| formula | symmetry | case | functional | result |
|---|---|---|---|---|
| tetragonal Ag2HgS4Si | I-42m | - | DFT-PBEsol | theoretical bandgap energy 0.5 eV |
| monoclinic AgBO2 | C2/c | (001) facet, thickness t = 7.6 Å | DFT-PBEsol | ionization energy 6.3 eV |